* rutile SnO2 (space group P42/mnm), Ga on Sn's site next to Ta on Sn's site, charge +1, spin 1/2, about Cs symmetry, nucleus: Sn with 6 O at 2.06 to 2.07 Å, 4.66 Å from the atom with the most spin: DD-PBE0 on HSE06 geometries (remark: the isotropic part lacks core polarization) isotropic component of the tin-119 hyperfine tensor 13.4 MHz, anisotropic part (A∥ − a)/2 of the ¹¹⁹Sn hyperfine interaction 0.38 MHz